DFT results

Crystal & Symmetry & Case & Theory & Density of states within about 0.2 eV of the Fermi level [states/eV per atom] & Uniaxial stress, positive in tension [GPa] \\
\hline
Ti4RuAu & P4/mmm & +2.4% uniaxial strain along [001] & DFT (r2SCAN) & 0.527 & 3.042 \\